DFT results

Formula; Space group; Case; Method; Remark; Substitution energy E_sub [eV]
Cu4Ti3; #139; Cd_Ti (10-fold site), site fraction 1/15; PBEsol; -; 0.73
AlY3C3; #51; Ga_Al, site fraction 1/4; PBEsol; -; -0.15
SnInZn; #216; Al_Zn, site fraction 1/8; r2SCAN+SOC; doubtful: it includes the strain energy of another functional's geometry; 0.19
rhombohedral lanthanum gallate; #167; Y_La, site fraction 1/6; r2SCAN; -; 0.28
Pd5Se2; #2; P_Se, site fraction 1/8; PET-MAD-S 1.6 (machine-learned potential); -; -0.90
tantalum(IV) sulfide; #166; Au_Ta, site fraction 1/8; HSE06; doubtful: it includes the strain energy of another functional's geometry; 4.85
Sn3TiSSe7; #6; Te_Se (site 3 of 7), site fraction 1/14; LDA; doubtful: it includes the strain energy of another functional's geometry; 0.54
TiZrMg2N4; #10; Si_N (next to 3 Mg, 1 Ti and 2 Zr), site fraction 1/16; AM05; doubtful: it includes the strain energy of another functional's geometry; 7.09
tavorite-type FeLiSO4F; -; Te_S, site fraction 1/4; r2SCAN; -; 2.14
TiWC2; #157; Ta_Ti (3-fold site), site fraction 1/9; r2SCAN+rVV10; -; 0.05
orthorhombic platinum silicide; #62; Sn_Pt, site fraction 1/16; PBEsol; -; 4.02
Sn5Ge5Si6; #156; In_Ge (site 5 of 5), site fraction 1/15; r2SCAN; -; 0.11